optB88-vdW//r2SCAN+rVV10 gives tetrakis(dimethylamido)molybdenum adsorbed on a full inhibitor layer of acetylacetone (enol) (bound by Hacac → C5H7O2* + ½ H2; 3.4 per nm²), less one molecule per cell, on bare TiN(100) (1.78 nm² cell) (remark: not checked against measurements) an adsorption energy for molecular (undissociated) adsorption, negative if favorable of -0.83 eV. r2SCAN+rVV10 predicts that C6H6 adsorbed on amorphous HfO$_2$ with 6.7 OH/nm² (1.19 nm² supercell) (remark: not checked against measurements; one patch of a glass that a learned potential made) has an adsorption energy for molecular (undissociated) adsorption, negative if favorable of -0.73 eV. HSE06-D3(BJ)//r2SCAN+rVV10 gives tetrakis(dimethylamido)hafnium adsorbed on a full inhibitor layer of pivalic acid (bound by tBuCOOH + NH2* → C5H9O2* + NH3; 3.4 per nm²) on NH$_2$/NH-terminated amorphous Si$_3$N$_4$ (4.3 NH$_2$/nm², 4.3 NH/nm²) (1.16 nm² supercell) (remark: not checked against measurements; one patch of a glass that a learned potential made; the slab has a lower form) an adsorption energy for molecular (undissociated) adsorption, negative if favorable of -0.67 eV. rev-vdW-DF2//r2SCAN+rVV10 gives RuO4 adsorbed on a full inhibitor layer of butanoic acid (bound by nPrCOOH + OH* → C4H7O2* + H2O; 3.4 per nm²) on amorphous SiO$_2$ with 4.1 OH/nm² (1.45 nm² supercell) (remark: not checked against measurements; one patch of a glass that a learned potential made; the slab has a lower form) an adsorption energy for molecular (undissociated) adsorption, negative if favorable of -0.41 eV. optB88-vdW//r2SCAN+rVV10 predicts that tetrakis(dimethylamido)hafnium adsorbed on a full inhibitor layer of aniline (bound by aniline → C6H6N* + ½ H2; 1.9 per nm²) on bare Ru(0001) surface (1.57 nm² supercell) (remark: not checked against measurements) has an adsorption energy for molecular (undissociated) adsorption, negative if favorable of -1.19 eV. r2SCAN+rVV10 gives tetrakis(dimethylamido)hafnium adsorbed on a full inhibitor layer of benzotriazole (bound by benzotriazole → C6H5N3*; 2.0 per nm²) on bare W(110) surface (1.48 nm² supercell) (remark: not checked against measurements) an adsorption energy for molecular (undissociated) adsorption, negative if favorable of -1.12 eV. optB88-vdW//r2SCAN+rVV10 gives (2,4-dimethylpentadienyl)(ethylcyclopentadienyl)ruthenium adsorbed on bare Mo(110) surface (1.12 nm² supercell) (remark: not checked against measurements; crowded by its periodic images; the adsorbed molecule has a nearly broken bond) an adsorption energy for molecular (undissociated) adsorption, negative if favorable of -3.43 eV. r2SCAN+rVV10 predicts that bis(ethylbenzene)molybdenum adsorbed on a full inhibitor layer of bis(dimethylamino)dimethylsilane (bound by SiMe2(NMe2)2 + H* → SiC4H12N* + C2H7N; 1.8 per nm²), less one molecule per cell, on amorphous Al$_2$O$_3$ with 7.2 OH/nm² (1.11 nm² supercell) (remark: not checked against measurements; crowded by its periodic images; one patch of a glass that a learned potential made; the slab has a lower form) has an adsorption energy for molecular (undissociated) adsorption, negative if favorable of -1.34 eV. rev-vdW-DF2//r2SCAN+rVV10 predicts that HfCl4 adsorbed on a full inhibitor layer of trichloro(propyl)silane (bound by Si(nPr)Cl3 → SiC3H7Cl2* + Cl*; 2.0 per nm²) on bare Cu(111) surface (1.48 nm² supercell) (remark: not checked against measurements; the adsorbed precursor has a lower state, perhaps behind a barrier) has an adsorption energy for molecular (undissociated) adsorption, negative if favorable of -0.40 eV. r2SCAN+rVV10 predicts that MoCl5 adsorbed on a full inhibitor layer of ethanol (bound by EtOH → C2H5O* + ½ H2; 4.2 per nm²) on bare Pt(111) (1.67 nm² cell) (remark: not checked against measurements; the reference layer relaxed to a lower form) has an adsorption energy for molecular (undissociated) adsorption, negative if favorable of -1.50 eV.